Simulation summary

ωB97X-D3(BJ) run on gaseous NbF5(C2H4), name: (ethylene)pentafluoroniobium finished: ∠(F–Nb–F)_max = 166 deg